First-principles data

According to HSE06, Au2InGa2 (space group P6_3/mmc) (remark: not checked against measurements) has a ρλ along the a axis at constant λ of 10.2 ×10⁻¹⁶ Ω m², a c-axis ρ₀λ figure of merit in the constant-mean-free-path approximation of 19.9 ×10⁻¹⁶ Ω m² and an orientation-averaged ρ₀λ figure of merit in the constant-mean-free-path approximation of 12.2 ×10⁻¹⁶ Ω m².

At the LAK on r²SCAN geometries level, a Ga atom (neighbours O at 1.81, 1.87 and 1.91 Å; nearest metal Zn at 2.95 Å; 1.91 Å from the defect) with the most spin in its sphere at an O vacancy (charge +1; the missing O was bonded to 1 In, 1 Ga and 1 Zn; nearest metals Ga at 1.9 Å, Zn at 2.4 Å, In at 2.5 Å, Zn at 2.9 Å and In at 3.5 Å) in amorphous indium gallium zinc oxide with an atomic ratio of In:Ga:Zn = 4:2:3 (remark: not checked against measurements; a learned potential made the glass; it may ionize in a larger cell; the isotropic part lacks core polarization; this form is never the stable one in HSE06) shows a ⁶⁹Ga Fermi-contact hyperfine constant of 2614 MHz, a ⁶⁹Ga principal hyperfine coupling (smallest in magnitude) of 2540 MHz, a principal value of A(⁶⁹Ga) with the second-largest magnitude of 2542 MHz and a largest-magnitude ⁶⁹Ga A-tensor principal component of 2759 MHz.

At the ωB97M-V//ωB97X-D3(BJ) level, gaseous Ti(OtBu)2⁻ (anion of: bis(tert-butoxo)titanium) shows a multiplicity of the most stable spin state of 2.

According to CCSD(T)//ωB97X-D3(BJ), the gas-phase dissociative electron attachment e⁻ + CH2FCH2 → C2H3F + H⁻ (parent molecule: 2-fluoroethyl radical) (remark: not checked against measurements) has a 0 K thermochemical threshold energy of 0.63 eV.

According to r²SCAN + harmonic transition-state theory, a regular As-As bond near the Al2O3/As-terminated In0.5Ga0.5As(001) interface (1.2 Å into the In0.5Ga0.5As from interface 1, the upper As-terminated (001) face of In0.5Ga0.5As against Al2O3, total charge 0, reaction: among the atoms of As-As + H2, a step that breaks As-As and H-H and forms As-H and As-H) (remark: one path at one site in one model; a more direct path may be much lower; only H's modes are counted, with one too many at the saddle; no tunnelling; not checked against measurements) has a hydrogen/deuterium rate ratio of the forward reaction at 125 °C of 2.0, a hydrogen/deuterium rate ratio of the forward reaction at 400 °C of 1.6, a reverse-rate isotope ratio, H over D, at T = 125 °C of 1.8 and a reverse-rate isotope ratio, H over D, at T = 400 °C of 1.3.

According to PBEsol + Boltzmann transport, Al-terminated L12 Al3Sc(110) with a flat, clean surface (primitive surface cell) (remark: the same calculation in r2SCAN missed its lab check on pure metals) has a degree of diffuse electron scattering, 1 - p (0 when purely specular) of 0.140, a Δρ·d per surface, thick-film limit, averaged over current directions of 3.44 μΩ cm nm, a (ρ_film − ρ0)·t/2 for a thick film with two identical surfaces, j ∥ [001] of 4.03 μΩ cm nm, a (ρ_film − ρ0)·t/2 for a thick film with two identical surfaces, j ∥ [1-10] of 2.86 μΩ cm nm, an unrelaxed 1 − p, with p the Fuchs specularity parameter (0 for specular reflection) of 0.166 and a fully diffuse value of one surface's contribution to (ρ − ρ0)d in a thick film of 24.67 μΩ cm nm.

At the r²SCAN level, a-InHfO_x (In:Hf = 5:1) (remark: a learned potential made the glass; not checked against measurements) shows an average Bader charge of In of 1.94 e, an average Bader charge of Hf of 2.70 e and an average Bader charge of O of -1.30 e.

According to r²SCAN+rVV10, a single copper atom on the (0001) face of titanium (remark: this method missed its lab check on metal adatoms) has an Ead, free-atom reference (negative for exothermic adsorption) of -3.616 eV.

At the B2GP-PLYP-D3(BJ)//ωB97X-D3(BJ) level, the gas-phase dissociative ionization e⁻ + SiH2(nBu) → SiH(nBu)⁺ + H + 2 e⁻ (remark: not checked against measurements) shows a 0 K thermochemical threshold energy of 10.32 eV.

According to r²SCAN+rVV10 on r²SCAN geometries, one Mg interstitial in hydrogenated amorphous silicon carbide, a-SiC:H, at 42% H (charge +1, Fermi level at mid-gap, mean over cells' lowest sites) (remark: not checked against measurements; the glass is a bond-switching model; charge or spin leaves the guest in some cells) has a solution energy relative to bulk Mg of 1.90 eV and a solution energy (atomic Mg reference) of 0.08 eV.

At the LDA level, wurtzite-structure AlN containing 25 at.% calcium and 25 at.% silicon relative to total cations (stress-free, one quasi-random Al24Ca12Si12N48 cell, single domain) (remark: not checked against measurements) shows a 31 component of the piezoelectric stress tensor e of -0.50 C m⁻², a 15 component of the piezoelectric stress tensor e of -0.22 C m⁻² and an e31,eff of a substrate-clamped thin film of -1.12 C m⁻².

According to r²SCAN+rVV10, a C atom (in C2H6N; bonded to 3 H and N; one of 2 alike) of reacted SiMe2(NMe2)2 (split into C4H12NSi (on Al and O) and C2H6N (on Al)) on clean α-Al2O3(0001) (coverage 0.73 per nm²) (remark: other products may be lower) has a smallest bond length d(C–H) of 1.09 angstrom, a distance from C to its farthest bonded H neighbor of 1.11 angstrom, a d_C-N of 1.45 angstrom and a z coordinate relative to the highest non-hydrogen atom of the slab without adsorbate of 2.9 angstrom.

At the rev-vdW-DF2 level, cyclo[CH2CH2CH2CHCHCH] adsorbed on Mo(110) shows a nearest-neighbour C_ads–Mo_surf distance of 2.15 angstrom, a nearest-neighbour H_ads–Mo_surf distance of 2.15 angstrom and a longest C-C bond length in the adsorbate of 1.54 angstrom.

According to GGA-PBEsol, HfO2:Gd,Ti (antipolar Pbca, Gd = 6.25% of cations, Ti = 3.12% of cations, compensating V_O = 1.56% of O sites) (stress-free, one quasi-random Hf29Gd2TiO63 cell) (remark: not checked against measurements) has a smallest pseudocubic lattice constant of 5.024 angstrom, a length of the middle pseudocubic axis of 5.054 angstrom and a max(apc, bpc, cpc) of 5.231 angstrom.

According to HSE06 (relaxed in HSE06), interstitial N2 in a-InGaZnO with In:Ga:Zn = 2:1:2 (at a site beside a void where it rests at charge 0 as an N2 molecule, with N bonded to In at 2.59 Å, and N bonded to no metal, Fermi level at the conduction band minimum, against N2 gas) (remark: a learned potential made the glass; not checked against measurements; without dispersion; one site in one model) has an energy required to form the defect in charge state 0 of 0.94 eV.

According to r²SCAN+rVV10, AsH3 on mono-H-terminated Si(100)-(2×1), both dimer atoms carrying one H each (coverage 0.85 per nm², intact) has an E_def,surf of 0.00 eV, a distortion energy of the adsorbate, E_dist,ads of 0.00 eV, a ΔE_int of the deformed adsorbate and slab of -0.18 eV, a nonlocal dispersion contribution to the adsorption energy of -0.14 eV, a ΔZPE_ads of 0.03 eV and a largest harmonic wavenumber of the adsorbed species of 2191 cm⁻¹.

At the r²SCAN level, Ir substituting for Si in 3C-SiC (in its lowest form at each charge) (remark: not checked against measurements) shows a relaxation volume of the defect with charge 0 of 6.0 Å³, a lowest (most negative or least positive) strain derivative of the formation energy among defect orientations, (001) biaxial tension, q = 0 of -138 meV/%, a max. slope of formation energy vs. (001) biaxial tensile strain across orientational variants of the defect, charge 0 of -68 meV/%, a dE_f/dε for uniaxial stress ∥ [110] (ε > 0 in tension, q = 0, min. over orientations) of -73 meV/% and a dE_f/dε for uniaxial stress ∥ [110] (ε > 0 in tension, q = 0, max. over orientations) of -36 meV/%.

At the HSE06 level, interstitial Ag in α-quartz SiO2 (space group P3221) (net spin 1 μB at charge 0 and 0 μB at charge -1, in a metastable form at charge -1) (remark: one charge is never the lowest (negative U); such barriers missed their lab check, and real ones can be far lower) shows a ΔEb for electron capture, q = 0 (classical, from potential energy curves along the configuration coordinate) of 0.06 eV and a non-radiative electron-capture barrier by Marcus theory, starting from charge state 0 of 0.06 eV.

According to HSE06, an O self-interstitial paired with an O self-interstitial in monoclinic ZrO2 (space group P2_1/c) (charge +1, spin 1/2, about C1 symmetry, nucleus: O with 3 Zr at 2.06 to 2.14 Å and 1 O at 2.28 Å, 2.28 Å from the atom with the most spin) has an oxygen-17 hyperfine interaction tensor eigenvalue closest to zero of -5.08 MHz, an intermediate-magnitude principal value of the ¹⁷O hyperfine tensor of -5.48 MHz, a ¹⁷O principal hyperfine coupling constant (largest in magnitude) of -59.9 MHz and a core-polarization contribution to the ¹⁷O isotropic hyperfine coupling constant of 15.4 MHz.

At the PBEsol on r²SCAN geometries level, interstitial Ni in Mo2C (space group Pbcn) (remark: not checked against measurements) shows a solution energy of Ni relative to bulk Ni of 3.10 eV.

At the HSE06 level, Hf substituting for Sc in cubic Sc2O3 (space group Ia-3) (on the 24d site with 6 O neighbours at a mean 2.12 Å, with the pure elements as reservoirs) (remark: a hybrid suits this metal reservoir poorly; not checked against measurements) shows a defect formation energy E^f for a mid-gap Fermi level of -0.54 eV, a favoured charge state with the Fermi energy at the middle of the band gap of 1 e and a formation energy E_f of the defect with charge +1 for a Fermi level at the top of the valence band of -3.40 eV.

At the harmonic transition-state theory on optB88-vdW//rev-vdW-DF2 level, the dissociation of adsorbed AlHI into adsorbed AlH and I on the Al/Ni-terminated NiAl(110) surface (remark: the same calculation in rev-vdW-DF2 missed its lab check on barriers) shows a log10 k_fwd (s⁻¹) at 200 °C of 10.7, a log10 k_fwd (s⁻¹) at 300 °C of 11.0, a log10 k_fwd (s⁻¹) at 400 °C of 11.2 and a log10 of the reverse reaction rate per site in s⁻¹ at unit coverages and 300 °C of 11.1.

According to binary-encounter-Bethe (BEB) theory on Hartree-Fock orbitals with an ωB97M-V threshold, gaseous VH (name: vanadium monohydride) (remark: not checked against measurements; Hartree-Fock's electronic state may differ from DFT's) has a maximum total electron-impact ionization cross section of 5.09 Å² and an electron energy at the ionization cross section maximum of 49 eV.

At the rev-vdW-DF2 level, COH adsorbed on Al-terminated Al3Ti(110) shows a q_ads (Bader) of -1.63 e, an adsorption-induced work function change at a coverage of one adsorbate per 1.4 nm² of 0.07 eV and a highest-frequency harmonic mode of the adsorbate of 3378 cm⁻¹.

At the ωB97M-V//PBE0-D3(BJ) level, gaseous Sn(NMe2) shows a multiplicity (2S + 1) of the ground state of 2.

At the PBEsol on HSE06 geometries level, As substituting for O in m-HfO2 (charge 0, spin 1/2, on the O site with 3 Hf at a mean 2.08 Å, about C1 symmetry, nucleus: As with 4 Hf at 2.46 to 2.79 Å and 3 O at 2.59 to 2.79 Å, part of the defect and with the most spin) (remark: this charge is never the stable one; the isotropic part lacks core polarization; in a test radical the isotropic part was over 25% off the all-electron value) shows an A_iso(⁷⁵As) of 28.6 MHz and a b(⁷⁵As) (anisotropic hf term, A∥ = a + 2b) of 207 MHz.

According to rev-vdW-DF2//r²SCAN+rVV10, the removal of one surface atom as IrCl3(g) on initially bare Ir(111), after adsorbing 11.8 Cl per nm² (0.76 nm² cell) (remark: not checked against measurements; a rebuilt layer, which a real surface needn't reach; an upper bound) has an energy cost of removal at the easiest site found, with any ligands abstracted from the surface of 2.88 eV.

At the HSE06 level, cation–anion co-doped tetragonal HfO2 (P42/nmc) with Al on 6.25% of cation sites and F on 3.12% of anion sites (stress-free, one quasi-random Hf30Al2O62F2 cell) (remark: not checked against measurements; the tetragonal cell is distorted, and is tetragonal only on average) shows a smallest pseudocubic lattice constant of 5.056 angstrom, a length of the middle pseudocubic axis of 5.064 angstrom and a max(apc, bpc, cpc) of 5.207 angstrom.

At the rev-vdW-DF2 level, CHC adsorbed on the Co/Si-terminated CoSi2(110) surface shows a nearest-neighbour C_ads–Si_surf distance of 1.80 angstrom, a nearest-neighbour C_ads–Co_surf distance of 1.91 angstrom, an intramolecular C–C bond length of the adsorbed species of 1.34 angstrom and a length of the C–H bond in the adsorbed state of 1.10 angstrom.

At the HSE06 level, Cu substituting for Ga in monoclinic Ga2O3 (charge -1, spin 1/2, on the Ga site with 6 O at a mean 2.00 Å, about C1 symmetry, nucleus: Cu with 6 O at 1.95 to 2.25 Å, part of the defect and with the most spin) (remark: transition-metal guests' couplings missed their lab check; much of the isotropic part may be the PAW potential's error; the orbital term is left out, and may be large) shows a principal value of A(⁶³Cu) closest to zero of 380 MHz, a ⁶³Cu principal hyperfine coupling constant (intermediate in magnitude) of -398 MHz, a ⁶³Cu principal hyperfine coupling constant (largest in magnitude) of -649 MHz and a core-polarization contribution to the isotropic hyperfine coupling constant of ⁶³Cu of -248 MHz.

According to ωB97M-V/SMD//B3LYP-D4 with no outer waters, [NiCl4(H2O)2]²⁻(aq) (octahedral, triplet) (remark: a species may have a lower form) has a partial charge on Ni from IAO population analysis of 1.26 e, a mean IAO partial charge on the Cl ligands of -0.82 e, a mean IAO partial charge on the H₂O ligands of 0.00 e, a max q_IAO(H) of 0.407 e and an unpaired spin population on the Ni atom of 1.75.

At the scalar-relativistic MP2 level, an isolated neutral Ne–Ni atom pair (lowest electronic state found, head-on collision, by centre-of-mass energy) (remark: not checked against measurements) shows a minimum approach distance at an energy of 3000 eV of 0.2655 angstrom.